| compound | space group | method | result |
|---|---|---|---|
| Li2MnVSe4 | P2/m | r2SCAN | magnetic polarization J 0.46 T; spin polarization of the density of states at the Fermi level 100 % |
| CaTiPd2 | P4/mmm | r2SCAN | principal component of the electric field gradient at the calcium site -3.98 ×10²¹ V/m²; asymmetry parameter η of the Ca EFG tensor 0.00; magnitude of e²qQ/h at the Ca site 3.92 MHz; highest zero-field quadrupole resonance frequency of the Ca nuclei 0.841 MHz; principal component of the electric field gradient at the titanium site 1.82 ×10²¹ V/m²; asymmetry parameter η of the Ti EFG tensor 0.00 |